Within DFT (r2SCAN), Ca2Al3 [R-3m] (spin-orbit: if heavy) is found to have a logarithmic average phonon frequency ω_log in r2SCAN, including any spin-orbit correction of 22.7 meV and an electron–phonon coupling constant times mean square phonon energy (r2SCAN, including any spin–orbit correction) of 179 meV².
TiCu₅ [P6̄2m, #189] (spin-orbit: if heavy) was studied in DFT (r2SCAN), where its logarithmic average phonon frequency ω_log in r2SCAN, including any spin-orbit correction equals 18.7 meV, its defect-free London length λ_L calculated with r2SCAN, including the spin-orbit correction if any equals 53 nm, its coherence length ξ of the defect-free superconductor from r2SCAN, with any correction for spin-orbit interaction equals 1104 nm and its electron–phonon coupling constant times mean square phonon energy (r2SCAN, including any spin–orbit correction) equals 189 meV².
Within DFT (r2SCAN), Y2PS [R-3m] (spin-orbit: if heavy) is found to have a logarithmic average phonon frequency ω_log in r2SCAN, including any spin-orbit correction of 21.4 meV, an electron–phonon coupling constant times mean square phonon energy (r2SCAN, including any spin–orbit correction) of 175 meV² and a J_d (clean limit) of 0.00 MA/cm².
Within DFT (r2SCAN), Nb₂Ge [I4/mcm, #140] (spin-orbit: if heavy) is found to have a logarithmic average phonon frequency ω_log in r2SCAN, including any spin-orbit correction of 16.5 meV, a defect-free London length λ_L calculated with r2SCAN, including the spin-orbit correction if any of 78 nm, a coherence length ξ of the defect-free superconductor from r2SCAN, with any correction for spin-orbit interaction of 49 nm, a relative width of the superconducting gap distribution on the Fermi surface in r2SCAN, with any spin-orbit coupling correction of 78 % and an electron–phonon coupling constant times mean square phonon energy (r2SCAN, including any spin–orbit correction) of 251 meV².